cubic HfVF6 in #225 / HSE06 / theoretical widest gap in the density of states around EF 3.806 eV / theoretical occupied-unoccupied gap 3.806 eV / largest local magnetic moment (spin contribution) 2.714 Bohr magnetons
monoclinic Cu4CoSn2S7 in #5 / PBEsol (remark: not the ground state) / E_f -0.36 eV/atom